Simulation summary

According to r2SCAN+rVV10, LaSeCl (Pnma, orthorhombic) has an enthalpy of formation of -2.61 eV per atom.
According to r²SCAN, LiCuTi2O3 (P4/mmm, tetragonal) (wavelength: 633, thickness: 10) has a reflectance difference between polarizations at 633 nm of 0 points.
At the HSE level, Li2Si3B2O10 (P3_121, trigonal) shows a computed smallest direct gap of 7.73 eV.
At the r2SCAN+rVV10 level, ordered GeTe0.5Se0.5 (P6_3mc, hexagonal) shows a cell volume per atom of 26.0 Å³/atom.
At the r²SCAN level, Fe2RhPd (I4/mmm, tetragonal) shows a density ρ of 9.81 g/cc, an energy relative to competing phases of 82 meV/atom, an atomisation energy per atom of 4.83 eV per atom and an electronic density of states at the Fermi level N(EF) of 0.79 per eV per atom.
According to r2SCAN, from the Fermi surface, ScMoC2 (Pmmn, orthorhombic) has an average plasma frequency of 1.91 eV.
At the r2SCAN+rVV10 level, K2LiAlH3F3 (R-3m, rhombohedral) shows a magnetization M of 0.00 μB/atom.
At the r²SCAN level, Pb2ZnTeO6 (R-3, rhombohedral) shows a magnetization M of 0.00 μB/atom.
At the r2SCAN, from the optical spectrum level, Pd2Al (Pnma, orthorhombic) shows a Drude plasma frequency of 5.00 eV.
According to r²SCAN, Hg3O2Cl2 (P2_1/c, monoclinic) has a lowest direct bandgap of the r²SCAN bands used as model input of 0.56 eV.
According to r²SCAN, FeSi-type osmium monosilicide has an electronic part of the relative permittivity (εel) of 21.00, a frequency of the lowest Γ-point optical mode of 125 cm⁻¹ and a maximum phonon frequency ω_max at Γ (with NAC) of 507 cm⁻¹.
According to r2SCAN+rVV10, ZrIBr (P-3m1, trigonal) (temperature: 300) has a κ_lat along the highest-conductivity axis (T = 300 K, r2SCAN+rVV10) of 15.7 W/m-K, a lowest principal lattice thermal conductivity at 300 K from the phonon Boltzmann equation with r2SCAN force constants of 1.06 W/m-K, a κL,max/κL,min (r2SCAN+vdW, 300 K) of 14.8, an isotropic average of the lattice thermal conductivity tensor at 300 K without isotopic disorder (phonon Boltzmann equation, r2SCAN meta-GGA) of 10.98 W/m-K, a mean phonon Γ/ω (r2SCAN+vdW, 300 K) of 0.6 % and a r2SCAN BTE coherent share of κ_lat at 300 K of 0.0 %.
According to GGA-PBE, bismuth niobate (BiNbO4) (P2/c, monoclinic) has an enthalpy of formation of -2.10 eV per atom.
According to r²SCAN, KIn(OH)4 (I-4, tetragonal) has an electronic part of the relative permittivity (εel) of 2.25, a frequency of the lowest Γ-point optical mode of 34 cm⁻¹ and a maximum phonon frequency ω_max at Γ (with NAC) of 3441 cm⁻¹.
At the r2SCAN, from the optical spectrum level, LiPdGa (Pnma) shows a Drude plasma frequency of 5.05 eV.
At the r²SCAN level, Ba2PbTiO6 (R-3m, rhombohedral) shows a cell volume per atom of 14.2 Å³/atom.
According to r2SCAN+rVV10, Ba4N2ClF (R-3m, rhombohedral) has a magnetization M of 0.00 μB/atom.
At the r²SCAN level, LuPt2Zn3 (P6/mmm, hexagonal) shows a cell volume per atom of 16.6 Å³/atom.
At the r2SCAN+rVV10 level, TlLu(SO4)2 (R-3, rhombohedral) shows an enthalpy of formation of -2.08 eV per atom.
According to r²SCAN, Rb2UHfO6 (P4/mmm, tetragonal) has an electronic part of the relative permittivity (εel) of 4.76, a frequency of the lowest Γ-point optical mode of 8 cm⁻¹, a maximum phonon frequency ω_max at Γ (with NAC) of 771 cm⁻¹ and a lowest polar phonon frequency of 8 cm⁻¹.
At the HSE level, Cr2S3 (C2/m) shows a computed VBM–CBM gap of 1.06 eV. Experiment gives Cr2S3 (phase not stated) a band gap of 0.9 eV (n-type).
At the r²SCAN level, LuMgPd2 (R-3m, rhombohedral) shows a density ρ of 9.45 g/cc, an energy relative to competing phases of 20 meV/atom, an atomisation energy per atom of 4.37 eV per atom and an electronic density of states at the Fermi level N(EF) of 0.47 per eV per atom.
According to GGA-PBEsol, Sc6IrTe2 (P-62m, hexagonal) has a density ρ of 6.20 g/cc and an electronic density of states at the Fermi level N(EF) of 1.14 per eV per atom.
According to r2SCAN, for one domain at 0 K, Cs2Mo3O9(TeO3) (P63) has an absolute c-axis piezoelectric strain coefficient d33 of 23.4 pC/N.